According to r2SCAN, tetragonal AsCa5Ni2 in I4/mcm, No. 140 has a Drude plasma energy ħΩ_p of 2.26 eV, a Fermi-surface rms average of vF of 3.76 ×10⁵ m/s, a product of resistivity and mean free path of 37.5 ×10⁻¹⁶ Ω m², a plasma frequency along the direction where it is lowest of 1.16 eV, a plasma frequency along the direction where it is highest of 2.65 eV and a product of bulk resistivity and mean free path (ρ0λ) along the optimal axis of 28.2 ×10⁻¹⁶ Ω m².

According to r2SCAN, Ti2CS in P63/mmc has a Drude plasma energy ħΩ_p of 2.72 eV, a Fermi-surface rms average of vF of 3.88 ×10⁵ m/s, a product of resistivity and mean free path of 29.4 ×10⁻¹⁶ Ω m², a plasma frequency along the direction where it is lowest of 2.43 eV, a plasma frequency along the direction where it is highest of 2.85 eV and a product of bulk resistivity and mean free path (ρ0λ) along the optimal axis of 26.9 ×10⁻¹⁶ Ω m².

At the r2SCAN level, cubic AlS8Zr4 in F-43m, No. 216 shows a Drude plasma energy ħΩ_p of 1.77 eV, a Fermi-surface rms average of vF of 3.00 ×10⁵ m/s and a product of resistivity and mean free path of 51.7 ×10⁻¹⁶ Ω m².

At the r2SCAN level, monoclinic Ge4Rh2Y3 in C2/m, No. 12 shows a Drude plasma energy ħΩ_p of 2.81 eV, a Fermi-surface rms average of vF of 3.33 ×10⁵ m/s, a product of resistivity and mean free path of 23.8 ×10⁻¹⁶ Ω m², a plasma frequency along the direction where it is lowest of 2.07 eV, a plasma frequency along the direction where it is highest of 3.27 eV and a product of bulk resistivity and mean free path (ρ0λ) along the optimal axis of 19.1 ×10⁻¹⁶ Ω m².